Within rev-vdW-DF2//r²SCAN+rVV10, the etch step Cl2(g) → Cl (on a further Si) + Cl (on its neighbour Si), with the surface's Si-Si and Si-Si and Si-H parted (the first reaction of Cl2 near the Si-Si back bond of (*Si)3SiH) on H-terminated Si(111) with one H per top-layer Si atom (1.15 nm² slab cell) (remark: r2SCAN+rVV10 missed its lab check on barriers; another bond may react more easily) is found to have an activation energy Ea, referenced to the adsorbed state of 0.48 eV, a ΔETS (relative to the separated reactants) of 0.22 eV, a reverse reaction barrier of 1.23 eV and an overall activation energy, taken as the largest climb from any state to a later one of 0.48 eV.